Simulation summary

Al1 N1, Hf at the Al position neighboring Hf at the Al position, charge +1, spin 1/2, about Cs symmetry, nucleus: Al with 4 N at 1.87 to 1.91 Å, 3.08 Å from the atom with the most spin; DD-PBE0 on HSE06 geometries; ²⁷Al quadrupolar coupling constant -3.13 MHz; site spin magnetisation (Voronoi-cell integration) 0.078 electrons
alpha-Al$_{2}$O$_{3}$, Au at the Al position, charge 0, spin 1, about C3 symmetry, nucleus: Al with 6 O at 1.84 to 1.97 Å, 2.85 Å from the atom with the most spin, mean of 3 alike; DFT-HSE06; ²⁷Al quadrupolar coupling constant -2.05 MHz; quadrupole asymmetry parameter 0.26; site spin magnetisation (Voronoi-cell integration) -0.004 electrons; atomic s spin population ρ$_{s}$ (PAW sphere) -0.001 electrons; PAW-sphere p spin population of the atom -0.002 electrons; atomic d spin population ρ$_{d}$ (PAW sphere) -0.001 electrons